Calculated properties

BaTa2As2O11 [R-3m] by DFT-PBEsol (remark: doubtful) → hole mass (harmonic mean over directions) 1.521 m_e
ScRuZn<sub>2</sub> [I4/mmm, No. 139] by PET-OMAD-S (machine-learned potential) → volume 14.7 Å³ per atom
Zr<sub>3</sub>Pd<sub>4</sub>As<sub>4</sub> [I-42m, No. 121] by DFT (LDA) (remark: doubtful: it includes the strain energy of another functional's geometry) → energy of formation -0.73 eV per atom
LiNaMoSe<sub>4</sub> [I-4, No. 82] by r2SCAN+rVV10 → energy of formation -0.71 eV per atom
AlTe [R-3m, No. 166], +1.5% equibiaxial strain in (0001), other strain components zero by HSE06+D3(BJ) → calculated band gap 1.62 eV
TaTiW8 [P-1] by rev-vdW-DF2 → calculated band gap 0.00 eV
PtIrGe<sub>2</sub> [Pmc2<sub>1</sub>, No. 26] by DFT-PBEsol → volume 15.7 Å³ per atom
Cs2AlCl5 [I4mm] by DFT-HSE06 → calculated smallest direct gap 5.639 eV
monoclinic Ga<sub>2</sub>O<sub>3</sub>, biaxial ε<sub>∥</sub> = -2%, (001) plane by DFT-HSE06 → calculated band gap 4.37 eV [observed: unstrained Ga2O3 (C2/m): band gap = 4.98 eV]
ordered In<sub>0.5</sub>Ga<sub>0.5</sub>Ni [P4/mmm, No. 123] by DFT-PBEsol → elastic constant C13 124.7 GPa, elastic constant C33 197.0 GPa, elastic constant C44 69.80 GPa, Drude plasma energy (mean over directions) 6.527 eV, Drude plasma energy (in the basal plane) 6.812 eV, Drude plasma energy (along c) 5.915 eV
LaNiSb [F-43m, No. 216], lattice fixed to that of LuNiSb by DFT-HSE06 → calculated band gap 0.84 eV
Zr<sub>2</sub>FeIn [P4/mmm, No. 123] by DFT-HSE06 (remark: doubtful: it relaxed to a cell whose proportions differ from the given one's by over 8%) → calculated band gap 0.00 eV
L12 ZrAl<sub>3</sub> [Pm-3m, No. 221] by HISS → calculated band gap 0.00 eV [observed: ZrAl3 (tetragonal, I4/mmm): band gap = 0 eV (a metal, no gap)]
LiCa<sub>2</sub>AlO<sub>4</sub> [I-42m, No. 121] by r2SCAN+D3(BJ)-ATM → mean electron mass 0.46 electron masses
Nb<sub>2</sub>GaC MAX phase, +1.5% equibiaxial strain in (0001), other strain components zero by DFT-HSE06 (remark: without LO-TO splitting) → top optical phonon 642 cm⁻¹
Ti<sub>4</sub>AlGe [I422, No. 97] by r2SCAN+SOC → density of states within about 0.2 eV of the Fermi level 0.727 states/eV per atom
Nb<sub>3</sub>Ru [Immm, No. 71] by PET-OMAD-S (machine-learned potential) → energy of formation -0.17 eV per atom
Pb<sub>2</sub>HfTiO<sub>6</sub> [Imm2, No. 44] by optB86b-vdW (remark: doubtful: it includes the strain energy of another functional's geometry) → energy of formation -2.59 eV per atom
In<sub>3</sub>AlSb<sub>2</sub>Te<sub>6</sub> [C2/m, No. 12] by HSEsol → energy of mixing from InSbTe2 and InAlTe2 in the R-3m structure 11.13 meV/atom
NbTiC<sub>2</sub> [P4/mmm, No. 123] by DFT-HSE06 → calculated band gap 0.00 eV
Cs<sub>4</sub>BeSb<sub>2</sub> [R-3m, No. 166], lattice fixed to that of Cs<sub>4</sub>BeAs<sub>2</sub> by DFT-r2SCAN → mean distance to the nearest neighbour 3.025 Å, mean distance from the Sb site to its first shell of neighbours 2.222 Å
Sr<sub>2</sub>RuCdO<sub>6</sub> [C2/m, No. 12] by DFT-r2SCAN → lowest optical phonon at the zone centre (negative if imaginary) 63.61 cm⁻¹
3R-CuInO<sub>2</sub>, shear strain of +2.4% between the [0001] and [1-100] directions by DFT-HSE06 → calculated smallest direct gap 2.646 eV, energy relative to the unstrained cell 0.471 meV/atom, shear stress 0.458 GPa
LuLiSTe [R-3m, No. 166] by PBE0-1/3 → calculated smallest direct gap 4.708 eV